Formula; Case; Functional; Remark; Defect level (0/-1) above EV of 4H-SiC [eV]
dangling bond of Si3≡C• type near the SiO2 interface with both polar faces of 4H-SiC (model 3); 0.9 Å inside 4H-SiC from interface 2, SiO2/4H-SiC on the (000-1) C face; HSE06 hybrid DFT; "one site in one model; this method failed its lab check"; 1.80